{"formula": "Sn_Al at the Σ3 (112)[1-10] STGB in CsCl-type RhAl", "case": "substituted for the most compressed Al atom, one solute atom per 0.87 nm² of grain boundary", "xc": "DFT (r2SCAN)", "remark": "not checked against measurements", "solute binding energy relative to a substitutional site in bulk RhAl, negative if bound [eV]": -0.32}